First-principles data

1. OH-terminated amorphous SiO$_2$ (4.1 OH nm⁻²), reaction RuCpEt(CO)2 → Ru(C5H5)Et(CO)* + CO (RuCpEt(CO)2 = dicarbonyl(cyclopentadienyl)(ethyl)ruthenium) at a full inhibitor layer of (dimethylamino)trimethylsilane (bound by SiMe3(NMe2) + H* → SiC3H9* + C2H7N; 2.8 per nm²), 1.45 nm² surface unit cell, gas-phase pressure of 10 Pa: transition-state theory on optB88-vdW//r2SCAN+rVV10 (remark: not checked against measurements; from a constrained structure, not a true saddle; one patch of a glass that a learned potential made; the final products' energy is unknown; the slab has a lower form; with estimated vibrations) log10 of the net rate per site in s⁻¹ at 150 °C, ignoring competing reactions -47.5, log10 of the net rate per site in s⁻¹ at 250 °C, ignoring competing reactions -38.6, log10 of the net rate per site in s⁻¹ at 350 °C, ignoring competing reactions -32.5